{"formula": "cubic AsGa", "case": "Pt at the Ga position, charge -2, spin 1/2, about Cs symmetry, nucleus: Ga with 4 As at 2.42 to 2.47 Å, 3.89 Å from the atom with the most spin", "xc": "r2SCAN on HSE06 geometries", "remark": "the isotropic part lacks core polarization; in a test radical the isotropic part was over 25% off the all-electron value", "isotropic ⁶⁹Ga hyperfine coupling a [MHz]": 117, "axial ⁶⁹Ga hyperfine coupling b (A∥ = a + 2b) [MHz]": 4.65}
{"formula": "α-Al2O3", "sg": "R-3c", "case": "Ca at the Al position adjacent to an interstitial H atom, charge +1, spin 1/2, about C1 symmetry, nucleus: O with 3 Al at 1.85 to 1.94 Å, 1 Ca at 2.08 Å and 1 O at 2.10 Å, 2.1 Å from the atom with the most spin", "xc": "HSE", "net p spin on the atom (in its PAW sphere) [electrons]": 0.325}
{"formula": "hydroxylated tetragonal SrTiO3(001) (SrO termination, reconstructed) with Sr-Sr bridging OH and lattice OH, after replacing 0.8 OH per nm² with F", "case": "reaction OH(surface) + 1/2 F2(g) → F(surface) + 1/2 O2(g) + 1/2 H2(g), A = 1.21 nm² per surface cell", "xc": "HSE06//r2SCAN+rVV10", "remark": "not checked against measurements", "mean reaction energy (from zero up to this coverage) [eV]": -1.10}
{"formula": "amorphous Ga-Zn oxide (Ga:Zn = 1:2)", "case": "Ga atom (bonded to 4 O; 2.89 Å from the defect) at interstitial H (charge -1; as a hydroxyl; nearest metals Zn at 2.2 Å, Zn at 2.4 Å, Zn at 2.4 Å, Zn at 2.4 Å and Zn at 2.7 Å)", "xc": "LAK on r2SCAN geometries", "remark": "such values missed their lab check; a learned potential made the glass; metals trap two of the electrons, and in HSE06 such forms are almost never as stable as charge +1; includes a lasting rearrangement of the glass", "quadrupole coupling C_Q of ⁷¹Ga [MHz]": 15.6}
{"formula": "lone Co adatom on the Mg-alloyed Al(111) surface, with Mg in 25% of top-layer sites", "xc": "transition-state theory on RPBE with r2SCAN+rVV10's prefactor", "remark": "not checked against measurements; the adatom is metastable, as it's lower once it enters or rearranges the surface; functionals disagree on its spin; the added element's arrangement is assumed", "rate per path of hopping in the easiest direction (25 °C) [s⁻¹]": 0.0015, "rate per path of hopping in the easiest direction (100 °C) [s⁻¹]": 1.9, "rate per path of hopping in the easiest direction (250 °C) [s⁻¹]": 6700, "rate per path of hopping in the easiest direction (400 °C) [s⁻¹]": 620000}
{"formula": "amorphous InGaZnO_x (In/Ga/Zn molar ratio 1/2/1)", "case": "metal with a share of the trapped electrons at interstitial H (charge -1; with two electrons trapped on metals)", "xc": "HSE06 on r2SCAN geometries", "remark": "such values missed their lab check; a learned potential made the glass; some sites may ionize in a larger cell; some sites include a lasting rearrangement of the glass; most sites are probably less stable than at charge +1", "size of the quadrupole coupling C_Q of ⁶⁷Zn (mean over 10 sites where that is Zn) [MHz]": 24.0, "size of the quadrupole coupling C_Q of ⁶⁷Zn (lowest of 10 sites where that is Zn) [MHz]": 14.2, "size of the quadrupole coupling C_Q of ⁶⁷Zn (highest of 10 sites where that is Zn) [MHz]": 37.2, "scatter (1σ) of the size of the quadrupole coupling C_Q of ⁶⁷Zn (over 10 sites where that is Zn) [MHz]": 8.0}
{"formula": "wurtzite GaN", "case": "Mn at the Ga position adjacent to a Ga vacancy defect, charge -2, spin 3/2, about Cs symmetry, nucleus: Mn with 4 N at 1.72 to 1.99 Å, part of the defect and with the most spin", "xc": "HSE", "remark": "may be spin-contaminated", "net spin on the atom (in its Voronoi cell) [electrons]": 3.221, "net s spin on the atom (in its PAW sphere) [electrons]": 0.021, "net p spin on the atom (in its PAW sphere) [electrons]": 0.036, "net d spin on the atom (in its PAW sphere) [electrons]": 3.097}
{"formula": "rutile O2Sn", "case": "Ru at the Sn position, charge +1, spin 3/2, about D2h symmetry, nucleus: O with 1 Ru at 1.95 Å and 2 Sn at 2.11 to 2.13 Å, 1.95 Å from the atom with the most spin, mean of 4 alike", "xc": "r2SCAN on HSE06 geometries", "remark": "in a test radical the isotropic part was over 25% off the all-electron value", "isotropic ¹⁷O hyperfine coupling a [MHz]": -6.44, "axial ¹⁷O hyperfine coupling b (A∥ = a + 2b) [MHz]": -5.15}
{"formula": "amorphous InGaZnO4 (cooled at 3 K/ps)", "case": "In atom (neighbours O at 2.08, 2.11, 2.11, 2.16, 2.23 and 2.35 Å; nearest metal In at 3.20 Å; 3.78 Å from the defect) at an O vacancy holding one H (charge 0; as H on metal; the missing O was bonded to 1 In and 2 Ga; nearest metals Ga at 1.8 Å, Ga at 2.2 Å, In at 2.4 Å, In at 3.2 Å and In at 3.7 Å)", "xc": "r²SCAN", "remark": "not checked against measurements; a learned potential made the glass; it may ionize in a larger cell; this method's Ga and In couplings were 30 to 70% too small in two measured radicals; the isotropic part lacks core polarization; this form is never the stable one in HSE06", "isotropic ¹¹⁵In hyperfine coupling [MHz]": 86.5, "principal ¹¹⁵In hyperfine value (smallest in size) [MHz]": 85.4, "principal ¹¹⁵In hyperfine value (middle in size) [MHz]": 85.6, "principal ¹¹⁵In hyperfine value (largest in size) [MHz]": 88.4}
{"formula": "amorphous Ga-Zn oxide (Ga:Zn = 2:1)", "case": "O atom (bonded to 2 Ga and 1 Zn; 3.63 Å from the defect) at interstitial H (charge +1; as a hydroxyl; nearest metals Ga at 2.4 Å, Ga at 2.4 Å, Ga at 2.6 Å, Ga at 2.9 Å and Ga at 2.9 Å)", "xc": "r²SCAN", "remark": "not checked against measurements; a learned potential made the glass; includes a lasting rearrangement of the glass; without the cell's charged background, about 0.2 eV higher per unit of positive charge; with the core hole its sign may differ", "initial-state O 1s binding-energy shift (relative to its element's mean in the defect-free film) [eV]": 0.17, "initial-state O 1s binding-energy shift (relative to the same atom without the defect) [eV]": 0.26}
{"formula": "hydroxylated hexagonal La2O3(0001), with 10.0 OH per nm²", "case": "Al atom (in AlCl; bonded to Cl, and to 3 O of the surface) of the adsorbed product of the step O-H* + O-AlMeCl* → (O)2AlCl* + CH4 (earlier: AlMe2Cl monomer binds at O-H and loses Me as CH4), coverage 0.83 per nm²", "xc": "r2SCAN ΔSCF on r2SCAN+rVV10 geometries", "remark": "not checked against measurements; one of several forms of this termination; the surface is metastable, as it has a lower form; the product may have lower forms", "initial-state part of the Al 2p3/2 shift (relative to Al bonded to 2 C and Cl in gaseous AlMe2Cl) [eV]": -2.50}
{"formula": "bixbyite O3Y2", "case": "Zr at the Y position adjacent to an O vacancy defect, charge 0, spin 1/2, on the Y site with 6 O at a mean 2.28 Å, about C1 symmetry, nucleus: Y with 5 O at 2.26 to 2.32 Å, 3.75 Å from the atom with the most spin", "xc": "HSE", "remark": "the isotropic part lacks core polarization", "isotropic ⁸⁹Y hyperfine coupling a [MHz]": -62.6, "axial ⁸⁹Y hyperfine coupling b (A∥ = a + 2b) [MHz]": -3.51}
{"formula": "elementary step Co(CO)* → Co* + CO* on the Si-terminated CoSi2(111) slab", "xc": "optB88-vdW//rev-vdW-DF2", "remark": "this method puts whole depositions too far uphill", "reaction energy (each species adsorbed separately) [eV]": 0.54}
{"formula": "reaction Al(N(CH3)2)3* → Al(N(CH3)2)2* + N(CH3)2* on Al/Cu-terminated θ-CuAl2(101)", "xc": "rev-vdW-DF2", "remark": "this method puts whole depositions too far uphill", "reaction energy (each species adsorbed separately) [eV]": -0.05}
{"formula": "H interstitial in amorphous In-Al-Zn-O (In:Al:Zn = 3:1:2)", "case": "154-atom cell, configuration 4", "xc": "HSE06 (relaxed in HSE06) + transition-state theory with r2SCAN prefactors", "remark": "a learned potential made the glass; the activation energy is too high, to judge by measurements on In-Ga-Zn oxides", "activation energy of the defect's diffusivity (charge +1, 100 to 400 °C) [eV]": 1.40, "log10 of the diffusivity's Arrhenius prefactor in cm²/s (charge +1, 100 to 400 °C)": -1.9}
{"formula": "orthorhombic IrSi", "sg": "Pnma", "case": "V_Ir–Br complex, Br coordinated by 6 Si and 1 Ir", "xc": "r²SCAN", "vibrational energy ħω of Br in the fixed host (lowest of three modes) [meV]": 22, "vibrational energy ħω of Br in the fixed host (middle of three modes) [meV]": 24, "vibrational energy ħω of Br in the fixed host (highest of three modes) [meV]": 27}
{"formula": "cubic BN", "sg": "F-43m", "case": "decohesion between adjacent (100) planes, cleavage between adjacent B and N planes spaced 0.90 Å apart", "xc": "r²SCAN", "remark": "may depend on the slab's thickness", "rigid separation energy (rigidly separated, far apart) [J/m²]": 18.910}
{"formula": "bare cubic TaN(100), distorted", "case": "N atom (bonded to 2 C and Hf, and to Ta of the surface; N-C 1.47 to 1.48 Å, N-Hf 2.13 Å, N-surface Ta 2.37 Å) of intact adsorbed Hf(NEtMe)4, coverage 0.65 per nm²", "xc": "RPBE ΔSCF on r2SCAN+rVV10 geometries", "remark": "not checked against measurements; the thin slab distorts; the surface is metastable, as it has a lower form; the slab is probably too thin, so it may be 0.4 eV off; the hole is probably overscreened in this small cell", "core-level N 1s binding-energy shift (relative to N bonded to 2 C and Hf in gaseous Hf(NEtMe)4, after adding the adsorbate-free surface's work function) [eV]": 0.20}
{"formula": "the reaction Ti(N(CH3)2)2Cl2* → Ti(N(CH3)2)2Cl* + Cl* on Si-terminated C54-TiSi2(111) precovered with 3.7 N(CH3)2 per nm²", "case": "1.36 nm² cell", "xc": "harmonic transition-state theory on rev-vdW-DF2", "remark": "this method missed its lab check on clean surfaces' barriers; the saddle has no imaginary mode on a rigid slab; the surface itself rearranges; the layer rearranges into a higher form than its reference, and a lower one may exist; may be too fast, as any rise to the separated fragments isn't counted", "log10 of the forward rate constant in s⁻¹ (200 °C)": -9.6, "log10 of the forward rate constant in s⁻¹ (300 °C)": -6.1, "log10 of the forward rate constant in s⁻¹ (400 °C)": -3.7, "log10 of the reaction probability per collision from the gas (300 °C, if the layer doesn't block it)": -19.8}
{"formula": "amorphous In-Zn-O with In:Zn = 2:1", "case": "Zn atom (bonded to 5 O at 1.96 to 2.32 Å), pristine, quenched model 5", "xc": "r2SCAN with semicore states", "remark": "such values missed their lab check; a learned potential made the glass", "quadrupole coupling C_Q of ⁶⁷Zn [MHz]": 25.0}
{"formula": "SiO2 on Si0.75Ge0.25(001) biaxially strained to the Si lattice constant", "case": "Ge atom (bonded to 3 Si at 2.39 to 2.47 Å; 2.0 Å from the defect's centre; 6.6 Å into the Si0.75Ge0.25 from the interface) at a Ge vacancy (charge -1; spin moment 1 μB; 7.7 Å into the Si0.75Ge0.25 from the interface) in a stack", "xc": "HSE", "remark": "one small model of the interface; the alloy is an ordered stand-in", "intrinsic-atomic-orbital (IAO) charge of Ge (ground state) [e]": -0.20}
{"formula": "bilayer of GaSe-type In2SeTe (Te-In-In-Se from the bottom) on GaSe-type In2SeTe (Se-In-In-Te from the bottom) with its upper layer shifted 1/6 of the cell's long diagonal from AbbA AbbA stacking", "case": "sites lettered from the bottom, anions in capitals, AbbA BccB is at 1/3", "xc": "r2SCAN+rVV10", "remark": "not checked against measurements", "energy relative to AbbA BccB stacking [meV per unit cell]": 55.73, "interlayer spacing between the facing atomic planes [Å]": 3.875, "electrostatic potential step (vacuum above minus below) [mV]": -3.8}
{"formula": "W(CO)6 (g) + 18 H2 (g) = W (s) + 6 CH4 (g) + 6 H2O (g)", "xc": "RPBE//rev-vdW-DF2", "remark": "this method missed its lab check, putting depositions too far uphill", "electronic reaction energy [eV]": -11.90, "reaction free energy with each gas at 1 bar (200 °C) [eV]": -5.32, "reaction free energy with each gas at 1 bar (300 °C) [eV]": -4.56, "reaction free energy with each gas at 1 bar (400 °C) [eV]": -3.75}
{"formula": "ferroelectric LiO3Ta", "case": "Ce at the Ta position, under the most favourable growth conditions for the dopant, Δμ_Ce = -8.97 eV and Δμ_Ta = -8.51 eV relative to the elemental phases", "xc": "r2SCAN with HSE06 band edges", "remark": "not checked against measurements", "formation energy with Fermi level at valence band top (charge +3) [eV]": -0.08, "formation energy with Fermi level at valence band top (charge +2) [eV]": 1.13, "formation energy with Fermi level at valence band top (charge +1) [eV]": 1.99, "formation energy with Fermi level at valence band top (charge -1) [eV]": 4.26, "formation energy with Fermi level at valence band top (charge -2) [eV]": 8.60, "formation energy with Fermi level in mid gap [eV]": 1.54}